| Crystal | Case | Method | Remark | Energy of the proposed path's top above the separately adsorbed products [eV] |
|---|---|---|---|---|
| the reaction O2* → 2 O* on Al-terminated RuAl(100) precovered with 16.7 O per nm² | 1.07 nm² cell | optB88-vdW//rev-vdW-DF2 | the same calculation in rev-vdW-DF2 missed its lab check on clean surfaces' barriers; the surface itself rearranges; the layer rearranges into a lower form than its reference; the layer has a lower arrangement that the search missed; the barrier may be too high, as the path starts above the reactants' lowest state; counts from the reactant's rearranged layer; the top may be too high, as its layer is in a higher form than the reactant's; no saddle was found on the path | 8.33 |